First-principles data

We ran vdW-DF2 on HfGeO4 (space group Cmmm) and found that its hole mass (harmonic mean over directions) is 1.714 m_e.